{"compound": "C4H11NO3S", "space_group": "P21/c, no. 14", "method": "r2SCAN+rVV10", "nearest neighbours (H–N) [Å]": 1.03, "nearest neighbours (C–H) [Å]": 1.09, "nearest neighbours (O–S) [Å]": 1.46}
{"compound": "SrLa4Al4TiO15", "space_group": "Pmma, no. 51", "method": "r2SCAN", "nearest neighbours (Al–O) [Å]": 1.89, "nearest neighbours (Ti–O) [Å]": 1.91, "nearest neighbours (La–O) [Å]": 2.62, "nearest neighbours (Sr–O) [Å]": 2.69}
{"compound": "Ag3IrF6", "space_group": "P21/c, no. 14", "method": "r2SCAN", "nearest neighbours (Ir–F) [Å]": 2.02, "nearest neighbours (Ag–F) [Å]": 2.40}
{"compound": "K3(S2O7)(HSO4)", "space_group": "P21/c", "method": "r2SCAN", "nearest neighbours (H–O) [Å]": 1.01, "nearest neighbours (S–O) [Å]": 1.45, "nearest neighbours (K–O) [Å]": 2.68}
{"compound": "TeO3", "space_group": "P6322", "method": "r2SCAN", "nearest neighbours (Te–O) [Å]": 1.93}
{"compound": "RbCeGaS4", "space_group": "P21/m, no. 11", "method": "r2SCAN+rVV10", "nearest neighbours (Ga–S) [Å]": 2.23, "nearest neighbours (Ce–S) [Å]": 2.72, "nearest neighbours (Rb–S) [Å]": 3.21}
{"compound": "Sc4SnBiTe2", "space_group": "P2/m, no. 10", "method": "r2SCAN+rVV10", "nearest neighbours (Sc–Sn) [Å]": 2.88, "nearest neighbours (Sc–Bi) [Å]": 2.94, "nearest neighbours (Sc–Te) [Å]": 2.96}
{"compound": "CaLaCuS3", "space_group": "Pnma, no. 62", "method": "r2SCAN", "nearest neighbours (Cu–S) [Å]": 2.31, "nearest neighbours (La–S) [Å]": 2.87, "nearest neighbours (Ca–S) [Å]": 2.90}